DFT results

Task: estimate the HSE result for Ti on Si's site in 4H-SiC (P63mc) (in its lowest form at each charge) (remark: not checked against measurements).
Answer: Fermi level above EV at which the stable charge state changes between 0 and -1, for a hydrostatic volume change of -1.5% 3.059 eV, Fermi level above EV at which the stable charge state changes between 0 and -1, for a hydrostatic volume change of +1.5% 2.956 eV, thermodynamic transition level ε(0/-1) relative to the valence band maximum under +2% biaxial strain in the (001) plane 2.766 eV, thermodynamic transition level (0/-1) relative to the valence band maximum, uniaxial stress along [100] giving -1% strain, energetically preferred orientation 2.952 eV and thermodynamic transition level (0/-1) relative to the valence band maximum, uniaxial stress along [100] giving +1% strain, energetically preferred orientation 2.928 eV

Q: What does GGA-PBEsol give for polar orthorhombic (Pca21) HfO2 with N on 3.12% of the anion sites and F on 3.12% of the anion sites (stress-free, Hf32O60N2F2 cell) (remark: not checked against measurements)?
A: The arithmetic mean of the Voigt and Reuss bulk moduli is 222 GPa and the Hill average of the shear modulus, μH is 111 GPa.